Calculated properties

MnFePt3Ni3 (P-4m2, tetragonal)
functional: RPBE
magnetization M: 1.3 μB/atom

daubréelite (iron chromium sulfide), (001) plane strained biaxially by -1.5%
functional: r2SCAN
remark: not the ground state
magnetization M: 1.4 μB/atom
measured: unstrained FeCr2S4 (spinel, Fd-3m): saturation moment per atom 0.214 μB

Fe2Pt3Ni3 (Pmm2), +1.6% biaxial strain in the (001) plane
functional: SCAN
magnetization M: 1.3 μB/atom

VWN2 (P3m1, trigonal)
functional: rSCAN
magnetization M: 0.2 μB/atom

LaMnPb2 (I4/mmm, tetragonal)
functional: PBE
remark: not the ground state
magnetization M: 1.0 μB/atom

Ba2MnSnO6 (P-3m1, trigonal)
functional: RPBE
magnetization M: 0.3 μB/atom

VCrIrB2 (Cmcm, orthorhombic)
functional: PBE
magnetization M: 0.2 μB/atom

iron (Im-3m, cubic), (001) plane strained biaxially by -1.6%
functional: LDA
magnetization M: 2.0 μB/atom
measured: unstrained Fe (Im-3m): saturation moment per atom 2.22 μB (from saturation magnetisation)

LiMn4Ni3O12 (R-3, rhombohedral)
functional: PBE+U
magnetization M: 0.8 μB/atom

PdNiAuAg (Cm)
functional: PW91
magnetization M: 0.1 μB/atom

CoCuIn2 (P4/mmm, tetragonal)
functional: LAK
remark: not the ground state
magnetization M: 0.3 μB/atom

Cu5FeSe6 (P3m1), +3% biaxial strain in the (0001) plane, other dimensions held
functional: PBEsol
magnetization M: 0.2 μB/atom